DFT results

With hybrid DFT (HSE06), we obtain for AlCoTi (Cmcm, #63) (remark: doubtful: it includes the strain energy of another functional's geometry) a ΔH_f of -0.36 eV/atom. Calculations on Cd replacing In (Cd_{In}) in BiIn2Ti5 (I4/mmm, #139) (1 in 8) with DFT (r2SCAN) yield a substitutional energy of 0.53 eV.